DFT (r2SCAN) gives Tl6RuO6 [R-3] a mean Bader charge (Tl) of 0.71 e, a mean Bader charge (Ru) of 2.12 e and a mean Bader charge (O) of -1.06 e.
DFT (r2SCAN) gives Ti3GaH [Pm-3m, No. 221] a mean Bader charge (Ti) of 0.85 e, a mean Bader charge (Ga) of -1.65 e and a mean Bader charge (H) of -0.89 e.
DFT (r2SCAN) gives SrNi6Si4 [P-6m2, No. 187] a mean Bader charge (Sr) of 1.28 e, a mean Bader charge (Ni) of -0.30 e and a mean Bader charge (Si) of 0.13 e.
r2SCAN+U predicts that EuVSi2O7 [C2, No. 5] has a mean Bader charge (Eu) of 2.04 e, a mean Bader charge (V) of 2.12 e, a mean Bader charge (Si) of 3.32 e and a mean Bader charge (O) of -1.54 e.
r2SCAN+rVV10 predicts that C12H20Si2 [C2221, No. 20] has a mean Bader charge (Si) of 2.16 e, a mean Bader charge (C) of -0.42 e and a mean Bader charge (H) of 0.03 e.
r2SCAN+rVV10 predicts that C2H5CdN3O5S [P-1, No. 2] has a mean Bader charge (Cd) of 1.41 e, a mean Bader charge (C) of 1.10 e, a mean Bader charge (O) of -1.38 e, a mean Bader charge (N) of -0.99 e, a mean Bader charge (H) of 0.44 e and a mean Bader charge (S) of 4.07 e.
DFT (r2SCAN) predicts that HfPt5Ge [P4/mmm, No. 123] has a mean Bader charge (Hf) of 2.03 e, a mean Bader charge (Pt) of -0.55 e and a mean Bader charge (Ge) of 0.74 e.
DFT (r2SCAN) predicts that TiNbSn [P63/mmc, No. 194] has a mean Bader charge (Ti) of 1.04 e, a mean Bader charge (Nb) of 0.19 e and a mean Bader charge (Sn) of -1.22 e.